According to r²SCAN, a defect pair of the nickel interstitial and substitutional aluminum in c-silicon (charge -1) (remark: such values missed their lab check; one k-point can split like atoms by about 0.3 eV; the frozen core may make Si's shifts 10 to 20% too large) has a Si 2p core-electron binding energy shift ΔCEBE referenced to defect-free bulk (initial-state model, mean of 2 atoms at a distance of 3.6 Å from the defect centre) of -0.34 eV, a Si 2p core-electron binding energy shift ΔCEBE referenced to defect-free bulk (initial-state model, mean of 2 atoms at a distance of 3.9 Å from the defect centre) of -0.25 eV, a Si 2p initial-state CLS (binding-energy scale, perfect-crystal reference) of one atom at a distance of 4.0 Å from the defect centre of -0.24 eV, a Si 2p core-electron binding energy shift ΔCEBE referenced to defect-free bulk (initial-state model, mean of 2 atoms at a distance of 4.4 Å from the defect centre) of -0.31 eV and a Si 2p initial-state CLS (binding-energy scale, perfect-crystal reference) of one atom at a distance of 4.6 Å from the defect centre of -0.26 eV.
According to r²SCAN, a defect pair of an oxygen vacancy and an oxygen vacancy in hafnium silicate (HfSiO4) [I41/amd, No. 141] (charge +2) (remark: such values missed their lab check; the frozen core may make Si's shifts 10 to 20% too large) has a Si 2p initial-state CLS (binding-energy scale, perfect-crystal reference) of one atom at a distance of 1.1 Å from the defect centre of 0.81 eV.
At the r²SCAN level, a substitutional palladium impurity at the silicon site in 4H-silicon carbide (4H polytype, charge +2, on the Si site with 4 C at 1.89 to 1.90 Å) (remark: such values missed their lab check; the frozen core may make Si's shifts 10 to 20% too large) shows a Si 2p core-electron binding energy shift ΔCEBE referenced to defect-free bulk (initial-state model, mean of 11 atoms at a distance of 3.1 Å from the defect centre) of 0.78 eV.